{"compound": "the coincidence interface of Rh(111) with β-Si3N4(0001)", "system": "matched at 25:3 surface cells, rotated by 30°, Si3N4 strained by 2% and 2%", "method": "DFT-r2SCAN", "remark": "not checked against measurements; an idealized interface", "energy per unit area to cleave the Rh just behind its interfacial layer [J m-2]": 3.88}